Simulation summary

HSE06-D3(BJ)//r2SCAN+rVV10 run on amorphous SiO2 (4.1 F nm⁻²), ligand transfer F* + BCl3 → Cl* + BFCl2, which hands Cl to a top Si atom (originally bonded to 3 O and 1 F), simulation cell with a 1.45 nm² cross-section parallel to the surface (remark: not checked against measurements; one patch of a glass that a learned potential made) finished: adsorption energy before reaction (negative if bound) = -0.52 eV, reaction energy (from the separated reactants to the separated products) = -0.07 eV, reaction energy (from the separated reactants to the adsorbed products, before desorption) = -0.27 eV, desorption energy of the gaseous product = 0.20 eV